First-principles data

Formula  Symmetry  System  Method  Remark  N(E) within ~0.2 eV of EF [states/eV per atom]
Ti6N2O  P-31m  (10-10) surface, 13.4 Å thick layer  HISS  -  0.334
In2GaAs2Sb  P-3m1  -  vdW-DF2  -  0.485
ScNbGe  P4/nmm  (001) surface, 14.8 Å film  DFT (LDA)  -  0.932
Ti6MoCo5  Cmmm  (0 1 0) surface, 6.3 Å thick layer  DFT-PBEsol  doubtful  0.764